atomic N adsorbed on hydroxylated bixbyite In2O3(111), with 3.4 bridging OH per nm², coverage of 0.56 nm⁻² / r²SCAN+rVV10 (remark: the gap nearly closes, so it's sensitive to the cell and method; a bond of the surface opens) / substrate deformation energy E<sub>def</sub>,sub 2.90 eV / interaction energy between the distorted adsorbate and distorted surface -5.00 eV / non-local van der Waals contribution to the adsorption energy -0.11 eV / zero-point energy change upon adsorption (ΔZPE) 0.10 eV / highest adsorbate harmonic frequency 1151 cm⁻¹
one F atom replacing one O atom in a-InGaZnO<sub>4</sub> at a reduced density of 5.24 g/cm³, charge -1, as a fluoride ion, with two electrons trapped near it, with F bonded to Zn at 1.98 Å, In at 2.20 Å / DFT (r2SCAN) (remark: a learned potential made the glass; in a larger cell the conduction band may take its electrons) / ω<sub>max</sub> of the defect (harmonic, host fixed) 341 cm⁻¹ / Bader effective charge of that F -0.79 e
restructured bare (001) surface of monoclinic HfO<sub>2</sub> following uptake of 2.8 HCl per nm², removal of one surface atom as H2O(g), A = 1.05 nm² per surface cell / HSE06//r²SCAN+rVV10 (remark: not checked against measurements; an upper bound) / E<sub>rem</sub>, lowest value among the sites found, any ligands sourced from the surface 1.65 eV
La<sub>2</sub>Rh<sub>3</sub>Si<sub>5</sub> (space group Ibam, #72), geometry optimized at the r²SCAN level, axis convention c < a < b / PBEsol + Boltzmann transport with a constant mean free path (remark: the same calculation in r2SCAN missed its lab check) / apparent charge-carrier density from the modulus of the mean Hall constant at 295 K 1.67 ×10²² cm⁻³ / Hall mobility per nm of mean free path at 295 K 1.55 cm2/V·s
wurtzite GaN with Sc on 33.3% of the cation sites, with the dopants filling adjacent basal planes in turn, stress-free, Ga32Sc16N48 cell, uniform polarization reversal through the layered hexagonal structure / r²SCAN+rVV10 / ferroelectric polarization P<sub>s</sub> along c, half of the total reversal 2P_s 120.7 μC cm⁻² / anion switching displacement relative to the cations (mean) 1.257 Å / effective charge of an anion over its travel -2.95 e
iron (space group Im-3m, #229), silicon replacing iron at the pure screw (1/2)⟨111⟩ dislocation, slip vector 1/2⟨111⟩, line sense along ⟨111⟩, one defect per 7.4 Å of dislocation length / RPBE (remark: the same calculation in r2SCAN missed its lab check; functionals differ widely in iron; may be wrong, to judge by measurements) / defect–dislocation binding energy, positive for attraction 0.10 eV
bare Ru(0001) surface, C atom (bonded to 3 H and N; one of 6 alike) of intact adsorbed Al(NMe2)3, surface coverage 0.99 nm⁻² / r²SCAN on r²SCAN+rVV10 geometries / Q<sub>Bader</sub> of C (ground state) 0.31 e / Bader atomic charge q(C) in the core-hole final state, hole charge counted -0.79 e / Bader electrons gained by the adsorbate upon core-hole creation (overestimates the charge transfer) 0.54
CsCl-type NiAl(210), Al termination, smooth bare surface, primitive 2D unit cell of the surface / DFT (r2SCAN) / change in the topmost interlayer distance, relative to its unrelaxed value 9.9 %
non-crystalline In-Ga oxide of metal composition In:Ga = 3:1, Ga atom (bonded to 5 O; 3.79 Å from the defect) at an O vacancy (charge +2; the missing O was bonded to 2 In and 1 Ga; nearest metals In at 2.1 Å, Ga at 2.4 Å, In at 2.8 Å, In at 3.1 Å and In at 3.5 Å) / DFT (r2SCAN) (remark: not checked against measurements; a learned potential made the glass; includes a lasting rearrangement of the glass; without the cell's charged background, about 0.2 eV higher per unit of positive charge; with the core hole its sign may differ) / initial-state Ga 1s core-level shift (CLS) from the mean Ga binding energy in the defect-free film -0.06 eV / initial-state chemical shift of the Ga 1s XPS binding energy from the same atom's defect-free value 0.29 eV
Sc+W co-substituted Hf<sub>0.5</sub>Zr<sub>0.5</sub>O<sub>2</sub> with the tetragonal P42/nmc structure (cation-site fractions: 6.25% Sc, 3.12% W), σ = 0, single SQS configuration, Zr<sub>15</sub>Hf<sub>14</sub>Sc<sub>2</sub>WO<sub>64</sub> / r²SCAN+rVV10 / cell volume per cation 33.24 Å³
4H-SiC (space group P63mc), interstitial C next to interstitial N, 4H polytype, charge +1, Cs symmetry, local vibrational mode: the 3rd highest of 5 / DFT (r2SCAN) / proportion of the vibrational mode's kinetic energy localised on one carbon atom 1.34 Å from the defect's carbon 0.60 / fractional contribution of the defect's nitrogen atom to the kinetic energy of the mode 0.24 / fractional contribution of the defect's carbon atom to the kinetic energy of the mode 0.07 / proportion of the vibrational mode's kinetic energy localised on one carbon atom 1.42 Å from the defect's carbon 0.04 / kinetic energy distribution (KED) fraction for one silicon atom in the vicinity of the defect 0.03 / angle between the c axis and the displacement of the defect N atom 77 deg
C40 NbSi2(0001) / 4 atomic planes of hcp Ru(0001) / C40 NbSi2(0001) junction, stacking listed from the bottom, 1:3:1 coincidence supercell, up to 1.6% strain, close-packed rows aligned / r²SCAN + Landauer transport (remark: this method missed its lab check on sharp joins of pure metals; an idealized interface) / specific resistance (resistance × area) 5.75 fΩ m² / average reflection probability R 66.5 % / conductance per area from the Landauer formula 0.1156 ×10¹⁵ S/m²
intermediate in the aqueous oxidation of the Si-Si bond of SiH(SiH3)F-SiH3 (a cluster model of silicon) by peracetic acid, 3 further explicit waters, etchant at 1 mol/L, multistep oxidation; at this point: adduct / ωB97M-V/SMD//B3LYP-D4 / Si-Si WBO (bond to leaving group) 0.95 / intrinsic atomic orbital (IAO) charge on the Si center 0.76 e / IAO atomic charge on the departing Si atom 0.34 e / Si-O WBO (newly formed bond) 0.36
Ta(110) at a terrace loading of 3.3 Br/nm², etch step *TaBr3 + *Br → TaBr4(g) (the Ta is an adatom, and takes Br from the terrace), A = 1.23 nm² per surface cell / r²SCAN+rVV10 (remark: not checked against measurements; its electronic state is in doubt; the open-shell product is less sure) / ΔE<sub>des</sub> of the gaseous product 5.19 eV
unsupported (101) thin film of I41/amd anatase TiO<sub>2</sub> with a thickness of 6 metal-atom layers, 2×1 lateral cell, bare surfaces / r²SCAN+rVV10 (remark: not checked against measurements) / cation layer 1 effective coordination number (layers numbered from the surface, mean of top and bottom) 5.1 / cation layer 2 effective coordination number (layers numbered from the surface, mean of top and bottom) 5.9 / cation layer 3 effective coordination number (layers numbered from the surface, mean of top and bottom) 5.9
rhombohedral barium titanate, interstitial aluminum atom / hybrid DFT (HSE06) (remark: this charge state isn't settled) / nearest-neighbour Al–O distance, charge state +3 1.79 Å / nearest-neighbour Al–O distance, charge state +2 1.79 Å
cristobalite-like germanium diselenide (space group I-42d, #122), chromium-for-germanium substitution / hybrid DFT (HSE06) (remark: this method missed its lab check on levels) / zero-phonon line (ZPL) for electron capture at q = 0 1.54 eV / relaxation energy E<sub>rel</sub> (electron capture, initial charge 0) 0.43 eV / mean energy of the phonons coupled to electron capture by a center of charge 0 22 meV / lower bound to the Huang-Rhys S factor for electron capture at a centre in charge state 0 19.9 / classical energy barrier to non-radiative electron capture by the defect in charge state 0 0.71 eV / emission maximum assuming radiative electron capture by a center of charge 0 1.11 eV
amorphous Si<sub>3</sub>N<sub>4</sub> with 4.3×10¹⁴ cm⁻² NH<sub>2</sub> and 4.3×10¹⁴ cm⁻² NH, (cyclopentadienyl)tris(dimethylamido)hafnium adsorbed on a full inhibitor layer of butyltrihydroxysilane (bound by Si(nBu)(OH)3 + NH2* → SiC4H11O3* + NH3; 3.4 per nm²), in-plane cell area 1.16 nm², pressure of the gas 10 Pa / transition-state theory on rev-vdW-DF2//r²SCAN+rVV10 (remark: not checked against measurements; one patch of a glass that a learned potential made; the slab has a lower form; with estimated vibrations) / log10 of the fractional coverage of physisorbed or chemisorbed intact molecules in equilibrium with the gas at 250 °C, not counting reactions -10.1
ruthenium aluminide (space group Pm-3m, #221), [111] tensile deformation with full transverse and shear relaxation / DFT (r2SCAN) (remark: this method missed its lab check; run without spin, though a magnetic state lies lower at the highest stress; in r2SCAN an instability sets in before the peak) / ideal tensile strength (ITS, first local maximum in true stress) 24.7 GPa / theoretical strength as a fraction of the modulus of elasticity E 0.074
rhodium aluminide (space group Pm-3m, #221) / RPBE on rescaled r²SCAN geometries (remark: not checked against measurements) / area-normalized bulk ballistic conductance G<sub>bal</sub>/A along [1-10] at room temperature 0.420 ×10¹⁵ S/m²
cation-deficient wurtzite Al<sub>0.67</sub>Sc<sub>0.33</sub>N with 2.08% of cation sites vacant to compensate O on 6.25% of anion sites, σ = 0, single SQS configuration, Al<sub>31</sub>Sc<sub>16</sub>N<sub>45</sub>O<sub>3</sub> / r²SCAN+rVV10 / effective number of nearest neighbors of Al 4.0 / mean bond length at Al sites 1.900 Å / effective number of nearest neighbors of Sc 4.0 / mean bond length at Sc sites 2.073 Å / effective number of nearest neighbors of N 3.8 / mean bond length at N sites 1.943 Å
indium phosphide, tellurium-for-phosphorus substitution, defect charge +1, concentration 1e20 cm⁻³, carrier-phonon scattering not included / r²SCAN + T-matrix and Boltzmann transport (remark: this method missed its lab check on dopants that give free carriers) / mode-averaged phonon scattering rate at 0.5 THz due solely to defect-induced mass disorder 0.038 ns⁻¹ / mode-averaged phonon scattering rate at 1 THz due solely to defect-induced mass disorder 1.0 ns⁻¹ / mode-averaged phonon scattering rate at 1.5 THz due solely to defect-induced mass disorder 17 ns⁻¹ / mode-averaged phonon scattering rate at 2 THz due solely to defect-induced mass disorder 18 ns⁻¹ / mode-averaged phonon scattering rate at 3 THz due solely to defect-induced mass disorder 8.0 ns⁻¹
vapor-phase conversion of MoOCl<sub>4</sub> and AlI<sub>3</sub> into MoOCl<sub>3</sub>I and AlClI<sub>2</sub> by exchange of ligands / r²SCAN-D4//ωB97X-D3(BJ) (remark: not checked against measurements) / molar reaction enthalpy Δ<sub>r</sub>H at T = 298 K -9.3 kJ/mol
non-crystalline In-Ga oxide of metal composition In:Ga = 1:1, O atom (bonded to 2 In and 1 Ga; 2.56 Å from the defect) at interstitial H (charge -1; as H on metal; nearest metals Ga at 1.6 Å, Ga at 2.0 Å, Ga at 2.8 Å, In at 3.2 Å and In at 3.2 Å) / DFT (r2SCAN) (remark: not checked against measurements; a learned potential made the glass; usually not the lowest form at this charge; without the cell's charged background, about 0.2 eV higher per unit of positive charge; with the core hole its sign may differ) / initial-state O 1s core-level shift (CLS) from the mean O binding energy in the defect-free film -0.25 eV / initial-state chemical shift of the O 1s XPS binding energy from the same atom's defect-free value -0.10 eV